First-principles data

Crystal & Case & Method & Remark & Oxygen K-edge photoabsorption onset (defined by σ reaching 0.25 Mb) [eV] & Center of gravity of the O K-edge absorption from 528 to 548 eV [eV] & O K-edge NEXAFS peak position (1st of 2) [eV] & Position of the 2nd of 2 oxygen K-edge absorption peaks [eV] \\
\hline
InGaZnO4 quenched into the amorphous state at 270 K ps⁻¹ & O atom (neighbours Ga at 1.96 Å (which has 4 O), Zn at 2.04 Å (4 O), Zn at 2.05 Å (4 O), In at 2.12 Å (5 O); 2.32 Å from the defect) at an O vacancy (charge +2; the missing O was bonded to 2 In and 1 Zn; nearest metals Zn at 2.0 Å, In at 2.5 Å, In at 2.6 Å, Zn at 2.8 Å and Zn at 3.0 Å), broadened by 1 eV, energy scale aligned to the experimental peak of ZnO & LAK with a full core hole on r²SCAN geometries & such values missed their lab check; a learned potential made the glass; includes a lasting rearrangement of the glass & 532.37 & 538.05 & 535.7 & 537.4 \\